At the rev-vdW-DF2 level, Sn(NMe2)4 adsorbed on bare TiN(111), ending in Ti (coverage 1.08 per nm², reacted: split into SnC6H16N3 (on Ti), C2H6N (on Ti) and 2 × H (on Ti), 1 Sn-N and 2 C-H bonds opened) shows a length of the shortest adsorbate-to-surface Sn-Ti bond of 2.62 angstrom.